{"compound": "Ti4VN4(001)", "space_group": "I4/m", "system": "6.3 Å thick film", "method": "r2SCAN", "magnetization M [Bohr magnetons per atom]": 0.13}
{"compound": "LaTe2S", "space_group": "Cmcm", "system": "isolated sheet, 1-layer-thick film", "method": "r2SCAN+D3(BJ)", "remark": "doubtful", "cleaving energy [J/m^2]": 0.52}
{"compound": "Ni2CuIn", "space_group": "I-4m2", "method": "PBEsol", "remark": "without LO-TO splitting", "highest Γ-point phonon frequency [cm^-1]": 245}
{"compound": "L12 TiIr3", "space_group": "Pm-3m", "system": "W substituting for Ir, 4.17% W", "method": "HSE06", "electronic density of states near the Fermi level (within about 0.4 eV) [states/eV per atom]": 0.456}
{"compound": "BeHg3S4(100)", "space_group": "I-42m", "system": "8.4 Å thick film", "method": "N12", "computed energy gap [eV]": 1.00}
{"compound": "V2WFe4Ga", "space_group": "Pmmm", "method": "vdW-DF-cx", "remark": "doubtful", "magnetization M [Bohr magnetons per atom]": 0.30}
{"compound": "B2CS", "space_group": "I-42d", "method": "LDA", "computed minimum vertical band gap [eV]": 1.209}
{"compound": "Hf4C3Ge", "space_group": "P63/mmc", "system": "Va_{Hf} (q = 0) (3-fold site), 48 atoms/cell", "method": "r2SCAN", "average outward movement of the atoms coordinating the defect site [Å]": 0.161, "largest host-atom relaxation distance [Å]": 0.167}
{"compound": "Al2Cu", "system": "(010) surface slab, approx. thickness: 8 Å, orientation: {110} (parent cubic basis)", "method": "HSE06", "remark": "doubtful", "electronic density of states near the Fermi level (within about 0.2 eV) [states/eV per atom]": 0.223}
{"compound": "Ni5Cu6", "space_group": "C2/m", "method": "mBEEF", "electronic density of states near the Fermi level (within about 0.4 eV) [states/eV per atom]": 1.057}
{"compound": "Ag6ZnGa", "space_group": "P4/mmm", "system": "neutral H interstitial, 32-atom cell, from the pure elements", "method": "HSE06", "remark": "doubtful: it includes the strain energy of another functional's geometry", "formation energy E_f [eV]": 0.87}
{"compound": "ZrIrAs", "space_group": "P-62m", "method": "HSE06", "electronic density of states near the Fermi level (within about 0.2 eV) [states/eV per atom]": 0.470}
{"compound": "Ba2Au3Sn4As", "space_group": "P-4m2", "system": "Au_{Sn} (q = 0) (site 1 of 3), pure-element reservoirs, 30-atom supercell", "method": "r2SCAN", "remark": "doubtful", "formation energy E_f [eV]": 0.53}
{"compound": "Fe11Si5", "space_group": "Pm-3m", "system": "Co substituting for Fe (next to 3 Fe and 5 Si), 1 in 22", "method": "r2SCAN", "remark": "doubtful: it includes the strain energy of another functional's geometry", "substitution energy E_sub [eV]": -0.62}
{"compound": "Cu2Ge3O8(100)", "space_group": "C2/m", "system": "4.8 Å thick film", "method": "r2SCAN", "remark": "not the ground state", "maximum atom-resolved spin moment [μ_B]": 0.653}
{"compound": "Ir2NiCu2Al5(010)", "space_group": "Amm2", "system": "6.3 Å thick film", "method": "r2SCAN", "electronic density of states near the Fermi level (within about 0.2 eV) [states/eV per atom]": 0.289}
{"compound": "Mg2ZnGa9", "space_group": "P4/mmm", "method": "r2SCAN", "electronic density of states near the Fermi level (within about 0.4 eV) [states/eV per atom]": 0.330}
{"compound": "Ac4Cu3AgO4SeS3", "space_group": "Cm", "method": "PBEsol", "average electron effective mass [m_e]": 0.24}
{"compound": "chalcopyrite CdSnSb2", "method": "MACE-MPA-0 (machine-learned potential)", "atomic volume [Å3/atom]": 35.9}
{"compound": "Sc4AgCu(110)", "space_group": "P4/mmm", "system": "4.6 Å thick film", "method": "r2SCAN+D3(BJ)", "magnetization M [Bohr magnetons per atom]": 0.00}
{"compound": "ordered Ba0.75Ca0.25Rh2In", "space_group": "R-3m", "method": "SevenNet-l3i5 (machine-learned potential)", "formation energy [eV per atom]": -0.31}
{"compound": "CsMgBr3", "space_group": "P63/mmc", "method": "LAK", "computed minimum vertical band gap [eV]": 4.966}
{"compound": "Al3As2Sb", "space_group": "Pm", "method": "HSE06", "computed widest band gap in the vicinity of the Fermi level [eV]": 1.557, "computed HOMO-LUMO gap [eV]": 1.557}
{"compound": "NbW8", "system": "(100) surface slab, ≈10 Å thick, W → Mo substitution at the outermost W sites", "method": "r2SCAN", "work function Φ [eV]": 4.03}
{"compound": "Ti2MoPt", "space_group": "P4/mmm", "method": "HSEsol", "atomic volume [Å3/atom]": 15.1}
{"compound": "AgInSSe", "space_group": "I212121", "system": "Al_{In}, 1 out of 8", "method": "B3LYP", "computed widest band gap in the vicinity of the Fermi level [eV]": 1.573, "computed HOMO-LUMO gap [eV]": 1.573}
{"compound": "YPdZnGe2", "space_group": "I-4m2", "system": "Si_{Ge}, 1 out of 10", "method": "PBEsol", "substitution energy E_sub [eV]": -0.28}
{"compound": "Y3Cu2Al", "space_group": "P4/mmm", "method": "PBEsol", "electronic density of states near the Fermi level (within about 0.4 eV) [states/eV per atom]": 0.747}
{"compound": "Ti2V2C3", "space_group": "C2/m", "method": "PBEsol", "a [Å]": 9.976, "b-axis length [Å]": 3.000, "c-axis lattice parameter [Å]": 5.081, "volumetric mass density [g/cm^3]": 5.254, "nearest-neighbor distance averaged over all atoms [Å]": 2.024, "cell angle beta (conventional cell) [degrees]": 103.7}
{"compound": "ScGa2AlO6", "space_group": "C2/c", "method": "r2SCAN", "a [Å]": 9.391, "b-axis length [Å]": 8.886, "c-axis lattice parameter [Å]": 5.203, "cell angle beta (conventional cell) [degrees]": 98.39}
{"compound": "Co3PtNi2(110)", "space_group": "C2/m", "system": "9.7 Å thick film", "method": "r2SCAN+rVV10", "remark": "doubtful: it includes the strain energy of another functional's geometry", "surface energy γ [J/m^2]": 2.76}
{"compound": "Sr2Ca2In2N(110)", "space_group": "I41/amd", "system": "9.1 Å thick film", "method": "HSE06", "computed energy gap [eV]": 0.00}